With r2SCAN+rVV10, we obtain for KNa2BP2 in C2/m a ΔE$_{f}$ of -0.47 eV atom⁻¹. Calculations on GeIBr in Pnma with r2SCAN+rVV10 yield a mean atomic volume of 32.4 Å³ per atom.